Within optB88-vdW//r2SCAN+rVV10, the reaction O-H* + AlCl3 → O-AlCl2* + HCl at a full inhibitor layer of (dimethylamino)trimethylsilane (bound by SiMe3(NMe2) + H* → SiC3H9* + C2H7N; 2.8 per nm²) on amorphous SiO2 with 4.1 OH per nm² (1.45 nm² cell) (remark: not checked against measurements; one patch of a glass that a learned potential made; the slab has a lower form) is found to have a transition-state energy (relative to the separated reactants) of 0.39 eV, an activation barrier (from the adsorbed state) of 1.27 eV, a shift of the transition-state energy by the inhibitor (inhibited less uninhibited surface, each at its best site) of 1.47 eV and a reaction energy (from the separated reactants to the separated products) of -0.51 eV. The reaction O-H* + HfCl4 → O-HfCl3* + HCl at a full inhibitor layer of 2,2,6,6-tetramethyl-3,5-heptanedione (enol) (bound by Hthd + OH* → C11H19O2* + H2O; 1.7 per nm²), less one molecule per cell, on amorphous HfO2 with 6.7 OH per 100 Å² of surface (1.19 nm² cell) was studied in optB88-vdW//r2SCAN+rVV10 (remark: not checked against measurements; an unconfirmed saddle; one patch of a glass that a learned potential made), where its transition-state energy (relative to the separated reactants) equals -1.92 eV, its activation barrier (from the adsorbed state) equals 0.57 eV and its shift of the transition-state energy by the inhibitor (inhibited less uninhibited surface, each at its best site) equals -0.43 eV.